DFT results

* gas-phase dissociation B(NMe2)⁺ → B + NMe2⁺ (rearranged): ωB97M-V//ωB97X-D3(BJ) (remark: not checked against measurements) ΔE_diss(0 K) 2.58 eV
* gas-phase dissociation NiH(iPr-amd)⁺ → NiH + iPr-amd⁺ (rearranged), iPr-amd: N,N'-diisopropylacetamidinato: ωB97M-V//ωB97X-D3(BJ) (remark: not checked against measurements; a ground state's spin is unsure) ΔE_diss(0 K) 1.22 eV
* gas-phase dissociation BMe2(acac)⁺ → BMe(acac)⁺ + CH3, acac: acetylacetonato: ωB97M-V//ωB97X-D3(BJ) (remark: not checked against measurements) ΔE_diss(0 K) 0.05 eV
* gas-phase dissociation La(NMe2)3⁻ → La(NMe2)2 + NMe2⁻: ωB97M-V//ωB97X-D3(BJ) (remark: not checked against measurements) ΔE_diss(0 K) 3.25 eV
* gas-phase dissociation LaCl2(OtBu)⁺ → LaCl2 + OtBu⁺ (rearranged): ωB97M-V//ωB97X-D3(BJ) (remark: not checked against measurements) ΔE_diss(0 K) 1.96 eV
* the gas-phase dissociation Mn(OH)(hfac)⁺ → Mn(OH)⁺ + hfac, hfac: hexafluoroacetylacetonato: ωB97M-V//ωB97X-D3(BJ) (remark: not checked against measurements) ΔE_diss(0 K) 3.37 eV
* gas-phase dissociation SiCl2(SMe)⁺ → SiCl2 + SMe⁺ (rearranged): ωB97M-V//ωB97X-D3(BJ) (remark: not checked against measurements) ΔE_diss(0 K) 2.61 eV
* gas-phase dissociation IrCp(vtms)(CO)⁺ → IrCp(vtms)⁺ + CO, vtms: vinyltrimethylsilane: ωB97M-V//ωB97X-D3(BJ) (remark: not checked against measurements) ΔE_diss(0 K) 1.47 eV
* the gas-phase dissociation TaF5(NCMe)⁻ → TaF4(NCMe)⁻ (rearranged) + F, NCMe: acetonitrile: ωB97M-V//ωB97X-D3(BJ) (remark: not checked against measurements; the ion may have a lower form) ΔE_diss(0 K) 4.41 eV
* gas-phase dissociation SeH(NHtBu)⁺ → Se(NHtBu) + H⁺: ωB97M-V//ωB97X-D3(BJ) (remark: not checked against measurements; the ion is at best metastable) ΔE_diss(0 K) 8.45 eV
* gas-phase dissociation CoCp(CO)(py)⁻ → Co(CO)(py) + Cp⁻, py: pyridine: ωB97M-V//ωB97X-D3(BJ) (remark: not checked against measurements; spin-contaminated) ΔE_diss(0 K) 1.68 eV
* gas-phase dissociation Ir(iPr-amd)(C2H4)⁻ → Ir(C2H4) + iPr-amd⁻, iPr-amd: N,N'-diisopropylacetamidinato: ωB97M-V//ωB97X-D3(BJ) (remark: not checked against measurements) ΔE_diss(0 K) 2.94 eV
* gas-phase dissociation MgCl(NEtMe)⁺ → MgCl⁺ + NEtMe: ωB97M-V//ωB97X-D3(BJ) (remark: not checked against measurements) ΔE_diss(0 K) 3.13 eV
* gas-phase dissociation CrO2(OH)(OiPr)⁺ → CrO2(OiPr)⁺ (rearranged) + OH: ωB97M-V//ωB97X-D3(BJ) (remark: not checked against measurements; the double hybrid and the other functionals disagree; the ion is at best metastable) ΔE_diss(0 K) 1.56 eV
* gas-phase dissociation MnCp(CO)(OH2)⁺ → MnCp(OH2) + CO⁺: ωB97M-V//ωB97X-D3(BJ) (remark: not checked against measurements) ΔE_diss(0 K) 9.53 eV
* the gas-phase dissociation CoCp(PMe3)⁻ → Co(PMe3) + Cp⁻: ωB97M-V//ωB97X-D3(BJ) (remark: not checked against measurements; a ground state's spin is unsure; spin-contaminated; more diffuse functions might bind the anion more; the ion is at best metastable; a dipole-bound anion wouldn't show in this basis) ΔE_diss(0 K) 1.91 eV